Simulation summary

1. gaseous BMe2(O2CH), name: (formato)dimethylborane: ωB97M-V without VV10//ωB97X-D3(BJ) molecular dipole moment 1.67 D